Computed values

| Crystal | Space group | System | Functional | Volume [Å³ per atom] |
|---|---|---|---|---|
| AlGaInN<sub>3</sub> | Cmc2<sub>1</sub> | at p = 10 GPa | GGA-PBEsol | 11.7 |